{"compound": "graphite (C)", "space_group": "#194", "system": "two-dimensional (2D) nanosheet, 1-layer slab", "method": "DFT-LDA", "remark": "without LO-TO splitting", "highest optical phonon frequency at Γ [1/cm]": 1607}
{"compound": "TaNbAsP", "space_group": "#44", "method": "PET-MAD-S 1.6 (machine-learned potential)", "remark": "without LO-TO splitting", "highest optical phonon frequency at Γ [1/cm]": 356}
{"compound": "Nb2Mn", "space_group": "#164", "method": "GGA-PBE", "remark": "without LO-TO splitting", "highest optical phonon frequency at Γ [1/cm]": 230}
{"compound": "HfTa2C3", "space_group": "#164", "method": "SevenNet-0 (machine-learned potential)", "remark": "without LO-TO splitting", "highest optical phonon frequency at Γ [1/cm]": 591}
{"compound": "Zn2SeTe", "space_group": "P3m1", "method": "GGA-PBEsol", "remark": "without LO-TO splitting", "highest optical phonon frequency at Γ [1/cm]": 212}
{"compound": "RuIrO4", "space_group": "#65", "method": "GGA-PBEsol", "remark": "without LO-TO splitting", "highest optical phonon frequency at Γ [1/cm]": 722}
{"compound": "IrPtSi2", "space_group": "P21/m", "method": "PET-MAD-S 1.6 (machine-learned potential)", "remark": "without LO-TO splitting", "highest optical phonon frequency at Γ [1/cm]": 430}
{"compound": "Cd2PI", "space_group": "#156", "method": "GGA-PBEsol", "remark": "without LO-TO splitting", "highest optical phonon frequency at Γ [1/cm]": 300}
{"compound": "MnNiZn2", "space_group": "#123", "method": "DFT-LDA", "remark": "without LO-TO splitting", "highest optical phonon frequency at Γ [1/cm]": 282}
{"compound": "AuCuIn", "space_group": "Cmcm", "method": "SevenNet-l3i5 (machine-learned potential)", "remark": "without LO-TO splitting", "highest optical phonon frequency at Γ [1/cm]": 168}
{"compound": "AuCu3Sn4", "space_group": "#12", "method": "GGA-PBEsol", "remark": "without LO-TO splitting", "highest optical phonon frequency at Γ [1/cm]": 225}
{"compound": "Ti6C5N", "space_group": "#12", "method": "DFT-LDA", "remark": "without LO-TO splitting", "highest optical phonon frequency at Γ [1/cm]": 746}
{"compound": "TiSiN2O", "space_group": "#9", "method": "MACE-MPA-0+D3(BJ) (machine-learned potential)", "remark": "doubtful: it relaxed to a cell whose proportions differ from the given one's by over 8%; without LO-TO splitting", "highest optical phonon frequency at Γ [1/cm]": 929}
{"compound": "ScSbSe2Te", "space_group": "#160", "method": "PET-OMat-S+D3(BJ) (machine-learned potential)", "remark": "without LO-TO splitting", "highest optical phonon frequency at Γ [1/cm]": 256}
{"compound": "TiWCr2C2", "space_group": "#99", "method": "GGA-PBEsol", "remark": "without LO-TO splitting", "highest optical phonon frequency at Γ [1/cm]": 730}
{"compound": "In4AlP2As3", "space_group": "#5", "method": "PET-OMAD-S (machine-learned potential)", "remark": "without LO-TO splitting", "highest optical phonon frequency at Γ [1/cm]": 402}
{"compound": "Mg4InSb", "space_group": "R-3m", "method": "MACE-MPA-0 (machine-learned potential)", "remark": "without LO-TO splitting", "highest optical phonon frequency at Γ [1/cm]": 213}
{"compound": "PdAuSn8", "space_group": "#21", "method": "GGA-PBEsol", "remark": "without LO-TO splitting", "highest optical phonon frequency at Γ [1/cm]": 158}
{"compound": "BPC2", "space_group": "#17", "method": "PET-OMat-S (machine-learned potential)", "remark": "without LO-TO splitting", "highest optical phonon frequency at Γ [1/cm]": 1003}
{"compound": "Ti3Cr2N5", "space_group": "#12", "method": "PET-OMat-S (machine-learned potential)", "remark": "without LO-TO splitting", "highest optical phonon frequency at Γ [1/cm]": 600}
{"compound": "Fe2PtPd", "space_group": "#47", "method": "EAM (force field)", "remark": "without LO-TO splitting", "highest optical phonon frequency at Γ [1/cm]": 244}
{"compound": "VWSi4", "space_group": "#12", "method": "PET-OMAD-S (machine-learned potential)", "remark": "without LO-TO splitting", "highest optical phonon frequency at Γ [1/cm]": 424}
{"compound": "NiSnAs2", "space_group": "#160", "method": "PET-OMat-S (machine-learned potential)", "remark": "without LO-TO splitting", "highest optical phonon frequency at Γ [1/cm]": 252}
{"compound": "RuNiAl2", "space_group": "#123", "method": "r²SCAN", "remark": "without LO-TO splitting", "highest optical phonon frequency at Γ [1/cm]": 391}